[PET-MAD-S 1.6 (machine-learned potential)] CaPd2Sn (space group Pmmn): formation energy from the elements = -0.75 eV/atom
[PET-OMat-S (machine-learned potential)] Rh₈Cu (space group I4/mmm): formation energy from the elements = 0.05 eV/atom
[DFT (PBEsol)] ScOsGe (space group P-62m): formation energy from the elements = -0.67 eV/atom
[MACE-MPA-0 (machine-learned potential)] ordered Zr₁.₅Ti₀.₅Ge (space group Fmm2): formation energy from the elements = -0.66 eV/atom
[HSE06 hybrid DFT] ScAg₃As₂O₈ (space group C2/m): formation energy from the elements = -1.43 eV/atom
[DFT-LDA] In₃Se₄ (space group P-43m): formation energy from the elements = -0.43 eV/atom
[HSE06 hybrid DFT] In₆GaN₇ (space group R-3): formation energy from the elements = 0.26 eV/atom
[WC] NaSr₂Pb₂B₃N₆ (space group Fmmm) (remark: doubtful: it includes the strain energy of another functional's geometry): formation energy from the elements = -0.63 eV/atom
[DFT-LDA] Ag₂WSe₄ (space group I-42m) (remark: doubtful: it includes the strain energy of another functional's geometry): formation energy from the elements = -0.08 eV/atom
[r2SCAN+D3(BJ)] lithium niobate-type magnesium titanate: formation energy from the elements = -3.26 eV/atom [lab value: MgTiO3 (geikielite, R-3): formation enthalpy -3.259 eV/atom]
[r2SCAN meta-GGA] BaCaAg₂SeTeF₂ (space group Imm2): formation energy from the elements = -2.18 eV/atom
[HSE06 hybrid DFT] ScRu₃Sn₂ (space group P-3m1) (remark: doubtful: it includes the strain energy of another functional's geometry): formation energy from the elements = -0.63 eV/atom
[SevenNet-0 (machine-learned potential)] KNi2TeSe (space group Cmcm): formation energy from the elements = -0.53 eV/atom
[r2SCAN meta-GGA] Pb₂Sn₂Te₃S (space group P4/mmm): formation energy from the elements = -0.35 eV/atom
[DFT-LDA] Cu₂ZrSe₃ (space group P2₁/m) (remark: doubtful: it includes the strain energy of another functional's geometry): formation energy from the elements = -0.72 eV/atom
[PBEsol+D3] K3ZnH5 (space group I4/mcm): formation energy from the elements = -0.37 eV/atom
[rev-vdW-DF2] AuGaBrI₃ (space group P1), two-dimensional crystal, 1 layer: formation energy from the elements = -0.53 eV/atom
[r2SCAN meta-GGA] PdNi6 (space group R-3m): formation energy from the elements = 0.06 eV/atom
[LAK] Cu₃Sc₂InO₆ (space group C2/m) (remark: doubtful: it includes the strain energy of another functional's geometry): formation energy from the elements = -2.30 eV/atom
[PET-MAD-S 1.6 (machine-learned potential)] NbIrB₃ (space group Cmcm): formation energy from the elements = -0.52 eV/atom
[DFT (PBEsol)] HfMoZr₄N₆ (space group Pm): formation energy from the elements = -1.66 eV/atom
[DFT (PBEsol)] VCrFe₂ (space group F-43m): formation energy from the elements = -0.04 eV/atom
[r2SCAN meta-GGA] Ac₂Cd₂AsPO₂ (space group Imma): formation energy from the elements = -2.02 eV/atom
[DFT-LDA] AlNbCN (space group P3m1) (remark: doubtful: it includes the strain energy of another functional's geometry): formation energy from the elements = -0.67 eV/atom